Crystal	Symmetry	Functional	Electron effective mass [m_e]
rhombohedral NaYSeTe	R3m, #160	mBEEF	0.54